a-InGaZnO$_{4}$ at a low density of 5.24 g/cm³, Zn atom (bonded to 3 O; to 4 O without the defect; 2.34 Å from the defect) at an O vacancy holding one H (charge +1; as H on metal; the missing O was bonded to 1 In, 1 Ga and 1 Zn; nearest metals Ga at 1.5 Å, Zn at 2.4 Å, In at 3.3 Å, Zn at 3.4 Å and Zn at 3.4 Å); r2SCAN (remark: such values missed their lab check; a learned potential made the glass); quadrupole coupling C_Q of ⁶⁷Zn: 50.7 MHz; field-gradient asymmetry η: 0.20